monoclinic HfO2 (space group P21/c), Lu–Sc defect pair (Lu_Hf–Sc_Hf), charge -1, spin 1/2, about C1 symmetry, nucleus: Lu with 7 O at 2.14 to 2.33 Å, part of the defect, 2.24 Å from the atom with the most spin | PBEsol on HSE06 geometries (remark: this charge is never the stable one; the isotropic part lacks core polarization) | A_iso(¹⁷⁵Lu) -21.8 MHz | anisotropic ¹⁷⁵Lu hyperfine constant b (A∥ = a + 2b) 1.00 MHz